Computed values

formula & space group & system & method & volume [Å³ per atom] \\
\hline
cubic RuO$_{4}$ & - & (111) plane strained biaxially by -1.2% & r2SCAN+D3(BJ) & 14.3 \\
ScYN$_{2}$ & #123 & under uniaxial strain of +1% in the [110] direction & SevenNet-0 (machine-learned potential) & 13.4 \\